bare Si(100) in the buckled-dimer p(2×2) phase, reaction SiH3(NiPr2) → SiH3* + NiPr2* (dissociative adsorption), 1.18 nm² cell by r2SCAN+rVV10 (remark: the path was followed in a higher electronic state) => change in the cell's outward dipole (with the products adsorbed, from the surface before the step) 0.40 e Å